First-principles data

Task: estimate the r2SCAN meta-GGA result for an O atom (bonded to 2 In and 2 Ga; 2.91 Å from the defect) at an O vacancy holding one H (charge +1; as H on metal; the missing O was bonded to 3 In; nearest metals In at 2.1 Å, In at 2.1 Å, In at 2.2 Å, Zn at 2.9 Å and Ga at 3.4 Å) in a-InGaZnO4 obtained at a quenching rate of 3 K ps⁻¹ (remark: not checked against measurements; a learned potential made the glass; without the cell's charged background, about 0.2 eV higher per unit of positive charge; with the core hole its sign may differ).
Answer: initial-state oxygen 1s core-electron binding energy minus its mean value in the film without defects 0.69 eV and O 1s binding energy shift without final-state effects, relative to the same atom in the absence of the defect 0.20 eV